Computed values

r2SCAN+rVV10//rev-vdW-DF2 gives chain-C6 adsorbed on Al/Rh-terminated RhAl(110) (chain-C6: a chain of bare carbon atoms) (remark: the same calculation in rev-vdW-DF2 missed its lab check) a reaction energy of formation from gaseous CH4 and gaseous H2 of 12.48 eV.

r2SCAN on r2SCAN+rVV10 geometries predicts that the reaction Hf-O + HF → Hf-F + H-O of one molecule with one Hf-O bond in a-HfO2 (lowest-lying among such bonds considered) (remark: the same calculation in r2SCAN+rVV10 missed its lab check on reaction energies; a learned potential made the glass; the search is unsure in glasses with a metal; the attacked bond doesn't fully break) has a ΔE_rxn (vs. free molecule + empty glass, negative = favourable) of -1.51 eV.

rev-vdW-DF2 gives breakdown of RuCl₂(CO) already adsorbed on ruthenium (0001) into RuCl₂* and CO* a d_TS(Ru-C), breaking bond of 2.41 Å, a TS imaginary mode frequency with a frozen slab (absolute value) of 120 cm⁻¹, a net Bader charge of the adsorbate at the transition state of -0.75 e and a change in forward activation energy on including zero-point energy of 0.01 eV.

r2SCAN ΔSCF gives a Zn atom (neighbours O at 1.90, 1.93, 2.10 and 2.19 Å; nearest metal Zn at 2.66 Å; 3.9 Å from the defect) at interstitial H (charge +1; as a hydroxyl; nearest metals Zn at 2.5 Å, In at 2.5 Å, Zn at 2.8 Å, In at 2.8 Å and Zn at 2.8 Å) in amorphous indium gallium zinc oxide with an atomic ratio of In:Ga:Zn = 1:3:6 (remark: not checked against measurements; a learned potential made the glass; without the cell's charged background, about 0.2 eV higher per unit of positive charge) a Zn 2p BE shift vs. mean Zn BE of the defect-free film of 0.63 eV.

transition-state theory on PBE0-D3(BJ) gives the gas-phase reaction Nb(NEt2)5 → NbH(NEt2)4 + EtN=CHMe (remark: not checked against measurements) a common logarithm of the unimolecular rate coefficient in the high-pressure limit (s⁻¹), 200 °C of -3.0, a common logarithm of the unimolecular rate coefficient in the high-pressure limit (s⁻¹), 300 °C of -0.1 and a common logarithm of the unimolecular rate coefficient in the high-pressure limit (s⁻¹), 400 °C of 1.9.

HSE06 (relaxed in HSE06) predicts that one Cl atom replacing one O atom in a-InGaZnO4 at a reduced density of 4.75 g/cm³ (original site bonds O–Ga 1.83 Å, O–Zn 2.00 Å, O–In 2.06 Å, E_F = E_CBM, chemical potentials from ½Cl2 and ½O2) (remark: a learned potential made the glass; not checked against measurements; one site in one model) has an E_form, charge state +1 of 1.80 eV.

rev-vdW-DF2//r2SCAN+rVV10 predicts that the etch step (*O)3SiF + CHF3(g) → (*O)2SiF2 + *OCHF2 (CHF3 breaking the Si-O back bond) on OH-terminated amorphous SiO2 (4.1 OH nm⁻²) (Si site with initial bond lengths Si-F 1.58 Å and Si-O 1.60, 1.61, 1.63 Å, breaking the 1.63 Å bond, 1.45 nm² cell) (remark: not checked against measurements; one patch of a glass that a learned potential made; one site of one small amorphous model; the reference surface relaxed to a lower form; the surface is metastable, as it has a lower form) has a binding energy of the reactant to the surface (negative if bound) of -0.31 eV and a ΔE (separated reactants → product) of -1.36 eV.

PBE0-D3(BJ)/SMD//B3LYP-D4 predicts that the aqueous cleavage of the Si-O bond of Si(OH)2-O in the ring Si(OH)2O(Si(OH)2O)3 (a cluster model of SiO2) by water (3 further explicit waters, in pure water, associative path) (remark: this method missed its lab check; in ωB97M-V/SMD it lies below a neighboring minimum, so is no barrier from that side) has a G(TS2) − G(separated reactants) for H transfer at 25 °C of 62.7 kJ mol⁻¹ and a ΔG(TS4) vs. separated reactants (Si–O cleavage, 25 °C) of 61.7 kJ mol⁻¹.

transition-state theory on rev-vdW-DF2//r2SCAN+rVV10 gives the reaction PhCOOH → C7H5O2* + H* (PhCOOH = benzoic acid) on amorphous Si3N4 with surface densities of 4.3 NH2 and 4.3 NH per nm² (cell footprint 1.16 nm², gas pressure set to 10 Pa) (remark: this method missed its lab check on sticking probabilities; its edge-sharing tetrahedra may be unusually reactive; no saddle was found; one patch of a glass that a learned potential made; the product can fall back, so it assumes a further step that takes 1 s; the slab has a lower form) a log10 of the net rate per site in s⁻¹ at 150 °C, ignoring competing reactions of -0.1, a log10 of the net rate per site in s⁻¹ at 250 °C, ignoring competing reactions of -2.8, a log10 of the net rate per site in s⁻¹ at 350 °C, ignoring competing reactions of -4.6 and a log10 of the net rate per site in s⁻¹ at 450 °C, ignoring competing reactions of -6.0.

r2SCAN+rVV10//rev-vdW-DF2 predicts that the dissociation of adsorbed CF2 into adsorbed CF and F on Rh(111) (remark: not checked against measurements; the slab's lower magnetic state isn't used) has a reaction energy E_rxn, non-interacting separate adsorbates of -0.83 eV.

r2SCAN+rVV10 on rescaled r2SCAN geometries gives oxygen trapped by the silicon vacancy in CoSi [P213] (remark: not checked against measurements) a base-10 logarithm of the number of vacancies per host atom needed to bind half of the oxygen atoms at 100 °C of -29.8, a base-10 logarithm of the number of vacancies per host atom needed to bind half of the oxygen atoms at 400 °C of -16.8 and a base-10 logarithm of the number of vacancies per host atom needed to bind half of the oxygen atoms at 800 °C of -10.8.

CCSD(T)//ωB97X-D3(BJ) predicts that the gas-phase dissociative electron attachment e⁻ + VO(NH2)2 → V(NH2)2 + O⁻ (remark: not checked against measurements; some of this molecule's thresholds have a large triples correction) has a minimum energy thermochemically required for the reaction at 0 K of 5.60 eV.